DFT results

Task: estimate the hybrid DFT (HSE06) result for a C vacancy near the interface of SiO2 on 4H-SiC(11-20) (on the 4H-SiC side, 6.8 Å from interface 2, site with 4 Si nearest neighbors) (remark: one site in one model; this method missed its lab check).
Answer: vertical level above valence band of 4H-SiC (charge +2 to +1) 2.13 eV, relaxation energy after the vertical transition (charge +2 to +1) 0.56 eV, vertical level above valence band of 4H-SiC (charge +1 to +2) 0.90 eV, relaxation energy after the vertical transition (charge +1 to +2) 0.67 eV and mass-weighted displacement ΔQ between the charge states (+2/+1) 2.2 amu^½ Å

Q: What does hybrid DFT (HSE06) give for an O vacancy near the Al2O3/4H-SiC(0001) interface (interface 2, 4H-SiC (000-1) (C face)/amorphous Al2O3, d = 1.8 Å into the Al2O3, site bonded to 3 Al atoms) (remark: one site in one model; this method missed its lab check; includes rebonding)?
A: The vertical level above valence band of 4H-SiC (charge +1 to 0) is 2.37 eV, the relaxation energy after the vertical transition (charge +1 to 0) is 1.19 eV and the mass-weighted displacement ΔQ between the charge states (+1/0) is 8.1 amu^½ Å.